Computed values

Formula & Symmetry & System & Functional & Remark & Result \\
\hline
clean (110) surface of InSb & - & reaction Ga(C2H5)3(g) → Ga(C2H5)2* + C2H5* (dissociative adsorption; Ga(C2H5)2 goes to the Sb atom and C2H5 to the In atom) at two bonded surface atoms (bare In and bare Sb), 1.80 nm² simulation cell & transition-state theory on ωB97M-V//r2SCAN+rVV10 & r2SCAN+rVV10 missed its lab check on barriers & common logarithm of the rate constant in s⁻¹ for the adsorbed reactant to cross the barrier at 300 °C 9.4; common logarithm of the rate constant in s⁻¹ for the adsorbed reactant to cross the barrier at 400 °C 9.8; common logarithm of the rate constant in s⁻¹ for the adsorbed reactant to cross the barrier at 500 °C 10.1 \\
free-standing (110) slab of zinc blende (F-43m) GaN, 10 cation layers thick & - & planes indexed in a 4.5 × 4.5 × 4.5 Å lattice, (2×2) surface mesh, loading of 6 H$_2$O/57 Å² on each face & PBEsol on r2SCAN+rVV10 geometries & the same calculation in r2SCAN+rVV10 missed its lab check & surface energy per unit area (mean of both faces, relative to the crystal and free H2O at 0 K) -1.00 J m⁻²; E$_{ads}$ per H$_2$O on the clean slab (negative if exothermic) -1.754 eV \\
vanadium disilicide & P6$_2$22 & (10$\bar{1}$1) cleavage, C40 structure, corrugated cleavage plane with the two sides interlocking by 0.03 Å, Si-terminated on both sides & r2SCAN+rVV10 on r2SCAN geometries & not checked against measurements; r2SCAN probably overstates the clean faces' magnetism & relaxed W$_{sep}$ (1×1 cell, total for the two surfaces) 4.82 J m⁻² \\
substitutional Zn on the Ta site in amorphous Ta$_{75}$Si$_{25}$ & - & site average & PBEsol on r2SCAN geometries & not checked against measurements; a learned potential made the glass & substitution energy with bulk Zn and bulk Ta as reference states 0.43 eV \\
bare RuAl(110) & - & ordered monolayer of the phosphonic acid C10H6F17O3P (R-PO(OH)2 → RPO3H* + ½ H2, R = 1H,1H,2H,2H-perfluorodecyl), 2.28 molecules per nm², 2 per cell & optB88-vdW on rev-vdW-DF2 geometries & not checked against measurements; r2SCAN+rVV10's magnetism here may be an artefact & reaction energy per molecule relative to the uncoated surface and gas-phase molecules (negative = favorable) -2.93 eV \\
diamond cubic Si & Fd-3m & Au on Si's site next to interstitial Cr, charge 0, spin 3/2, about C3v symmetry, nucleus: Si with 4 Si at 2.32 to 2.36 Å, 6.0 Å from the atom with the most spin, mean of 3 alike & r2SCAN on HSE06 geometries & may be spin-contaminated; sensitive to the k-mesh & N↑ − N↓ in the atom's Voronoi cell -0.016 electrons \\
clean 4H-SiC(11$\bar{2}$0) surface & - & C atom (in CH3O; bonded to 3 H and O) of reacted MeOH (split into CH3O (on Si) and H (on C)), adsorbate coverage of 0.93 per nm² & HSE06 ΔSCF on r2SCAN+rVV10 geometries & not checked against measurements; other products may be lower & C 1s BE shift referenced to C with 3 H and one O as bonded neighbours in methanol vapour -1.45 eV \\
orthorhombic antimony selenide & Pnma & point defect F$_{\mathrm{i}}$ & HSE06 hybrid DFT & a lower state may be missing; this method missed its lab check & (-1/+1) defect level above the top of the valence band 0.46 eV; (-1/+1) defect level below the bottom of the conduction band 0.98 eV \\
amorphous gallium zinc oxide with an atomic Ga:Zn ratio of 1:1 & - & Zn atom (bonded to 4 O; 3.64 Å from the defect) at interstitial H (charge -1; as H on metal; nearest metals Zn at 1.7 Å, Zn at 1.8 Å, Zn at 2.3 Å, Zn at 2.4 Å and Zn at 2.7 Å) & LAK on r2SCAN geometries & such values missed their lab check; a learned potential made the glass; usually not the lowest form at this charge; includes a lasting rearrangement of the glass & QCC C_Q for Zn-67 11.8 MHz \\
cubic yttrium oxide & Ia$\bar{3}$ & Zr$_{\mathrm{Y}}$–Ge$_{\mathrm{Y}}$ center, charge +1, spin 1/2, on the Y site with 6 O at a mean 2.28 Å and the Y site with 6 O at a mean 2.28 Å, about C1 symmetry, nucleus: Y with 6 O at 2.22 to 2.37 Å, 3.81 Å from the atom with the most spin & DD-PBE0 on HSE06 geometries & this charge is never the stable one & N↑ − N↓ in the atom's Voronoi cell 0.008 electrons \\
N on O's site with added H near the interface of amorphous HfO2 on amorphous In3GaZn2O8 & - & 6.4 Å into the amorphous In3GaZn2O8 from interface 1 & TASK & one site in one model; a metastable level in HSE06; the glass itself may hold the carrier; the passivant doesn't stay bonded at the defect; includes a wider rearrangement of the stack; its depth differs with its charge; the same calculation in HSE06 missed its lab check & (+6/+5) charge transition level above the a-In$_3$GaZn$_2$O$_8$ VBM 0.00 eV; (+3/+2) charge transition level above the a-In$_3$GaZn$_2$O$_8$ VBM 1.26 eV \\
sapphire (alumina) & - & La$_{\mathrm{Al}}$–Ca$_{\mathrm{Al}}$ center, charge 0, spin 1/2, about C1 symmetry, nucleus: La with 10 O at 2.14 to 2.99 Å, part of the defect, 4.09 Å from the atom with the most spin & HSE06 hybrid DFT & the isotropic part lacks core polarization & eigenvalue of the ¹³⁹La hyperfine interaction tensor with the smallest absolute value 3.36 MHz; ¹³⁹La A-tensor principal component (intermediate in magnitude) 3.99 MHz; ¹³⁹La A-tensor principal component (largest in magnitude) 170 MHz \\
P diffusion along the Σ9 (221)[1-10] symmetric tilt grain boundary in fcc Rh & - & - & RPBE & the same calculation in r2SCAN missed its lab check & migration energy of the P–vacancy pair on Rh sites along [1$\bar{1}$0] 0.54 eV; migration energy of the P–vacancy pair on Rh sites along [11$\bar{4}$] 1.26 eV; migration energy of the P interstitial or interstitialcy along [1$\bar{1}$0] 0.69 eV \\
dissociation of adsorbed Ni(CH$_2$CHCH$_2$)$_2$ into Ni(CH$_2$CHCH$_2$)(CH$_2$CCH$_2$)* and H* on Ni-terminated δ-Ni$_2$Si(100) (lattice parameters b < a < c) bearing 4.8 I atoms per nm² & - & periodic surface cell of 1.05 square nanometres & rev-vdW-DF2 & the barrier may be too high, as the path starts above the reactants' lowest state; the layer rearranges into a higher form than its reference, and a lower one may exist & carbon-hydrogen distance in the activated complex (bond being broken) 1.67 Å; imaginary frequency of the transition state (magnitude, rigid slab) 823 cm⁻¹; q$_{Bader}$(ads) at the TS -0.32 e; ZPVE correction to the forward barrier height -0.18 eV \\
amorphous indium zinc oxide with an atomic In:Zn ratio of 1:1 & - & In atom (bonded to 6 O; to 5 O without the defect; 2.75 Å from the defect) at interstitial H (charge -1; as a hydroxyl; nearest metals Zn at 2.5 Å, In at 2.6 Å, In at 2.8 Å, Zn at 2.8 Å and In at 3.5 Å) & LAK on r2SCAN geometries & such values missed their lab check, which had only other elements; a learned potential made the glass; it may ionize in a larger cell; metals trap two of the electrons, and in HSE06 such forms are almost never as stable as charge +1; includes a lasting rearrangement of the glass & ¹¹⁵In C_Q 167 MHz \\
m-hafnium oxide & - & Li$_{\mathrm{i}}$–V$_{\mathrm{Hf}}$ center, charge -1, atom: Hf with 6 O at 2.04 to 2.21 Å, 3.7 Å from the defect & HSE06 ΔSCF on r2SCAN geometries & such values missed their lab check, which had only other elements; the frozen core may make Hf's shifts 10 to 20% too large & Hf 4f core-electron binding energy shift (ΔCEBE) relative to the pristine lattice -0.07 eV \\
Mo(110) (clean surface) & - & surface Mo atom (bonded to H and 10 Mo, and to Si of the adsorbate; level with the adsorbate-free surface's top heavy atom; one of 2 alike) beside intact adsorbed SiH3(NMe2), adsorbate coverage of 0.89 per nm² & r2SCAN ΔSCF on r2SCAN+rVV10 geometries & its lab check passed, but had no case like this; at best metastable, as a reacted form is lower & BE(Mo 3d5/2) relative to the Fermi edge with single-line experimental calibration 227.64 eV; binding energy offset of the molybdenum 3d5/2 photoemission peak from the substrate's own peak -0.26 eV; Mo 3d5/2 core-level shift excluding final-state screening, relative to the same line of the substrate -0.21 eV; core-hole screening contribution to the Mo 3d5/2 BE shift relative to the substrate signal -0.05 eV \\
(101) surface of α-cristobalite SiO$_2$ with a single-silanol density of 4.9 nm⁻² & - & N atom (in CH6AlN2; bonded to H, N and Al; accepting an H bond from O) of the adsorbed product of the step O-AlMe2* + N2H4 → O-AlMe(NHNH2)* + CH4 (earlier: AlMe3 monomer binds at O-H and loses Me as CH4), adsorbate coverage of 0.61 per nm² & HSE06 ΔSCF on r2SCAN+rVV10 geometries & not checked against measurements; the product may have lower forms & ΔBE(N 1s) vs. N bonded to 2 H and N in N$_2$H$_4$(g) -0.88 eV \\
dissociation of gas-phase CuCl(NH$_3$) on electron capture into neutral Cl and a loose fragment complex of overall formula Cu(NH$_3$)⁻ & - & - & r2SCAN-D4//ωB97X-D3(BJ) & not checked against measurements & thermochemical reaction threshold ΔE(0 K) 4.23 eV \\
ZrO$_2$($\bar{1}$11) (monoclinic, fluorinated surface, 18.0 F/nm²) & - & reaction Zr(CF3COO)2* + F* + CF3COOH(g) → Zr(CF3COO)3* + HF(g) at a top Zr atom (originally bonded to 6 F; already out on the surface, 6.4 Å from its lattice site), with surface reconstruction, 1.33 nm² surface cell & rev-vdW-DF2//r2SCAN+rVV10 & not checked against measurements; includes a rearrangement of the surface; the surface has many rebuilt forms, and lower ones may exist; the surface is metastable, as it has a lower form & reaction energy of the ligand's uptake -0.13 eV \\
amorphous indium gallium zinc oxide with an atomic ratio of In:Ga:Zn = 5:1:6 & - & Zn atom (bonded to 4 O; 2.73 Å from the defect) at interstitial H (charge +1; as a hydroxyl; nearest metals In at 2.6 Å, Zn at 2.7 Å, In at 2.8 Å, In at 2.8 Å and Ga at 2.9 Å) & r2SCAN meta-GGA & such values missed their lab check; a learned potential made the glass & QCC C_Q for Zn-67 -19.7 MHz; electric field gradient asymmetry parameter 0.67 \\
the aqueous cleavage of the Si-C bond of Si(OH)3-CF3 (a cluster model of a low-k film, as made or after a plasma) by F⁻ & - & 3 further explicit waters, etchant at 1 mol/L, associative path & r2SCAN-D4/SMD//B3LYP-D4 & this method missed its lab check; the change with temperature is unreliable & log10 of the reaction rate per bond in 1/s from the Eyring equation at 80 °C with 1 M etchant 2.8 \\
monoclinic ZrO2 & P21/c & Mg on Zr's site next to Ti on Zr's site, charge -1, spin 1/2, about C1 symmetry, nucleus: Ti with 7 O at 1.78 to 2.51 Å, part of the defect, 4.22 Å from the atom with the most spin & r2SCAN on HSE06 geometries & this charge is never the stable one & N↑ − N↓ in the atom's Voronoi cell -0.001 electrons \\
reaction Hf(MeCp)(NH)* → Hf(MeCp)N* + H* on Hf/N-terminated HfN(100) & - & - & r2SCAN+rVV10//rev-vdW-DF2 & the same calculation in rev-vdW-DF2 missed its lab check; the barrier may be too low, as DFT didn't follow the whole path & reaction barrier measured from the adsorbed reactant 1.01 eV \\